Simulation summary

Q: What does DFT (PBEsol) give for Ga2NAs (#26)?
A: The density of states N(E) averaged over approximately E_F ± 0.4 eV is 0.064 states/eV per atom.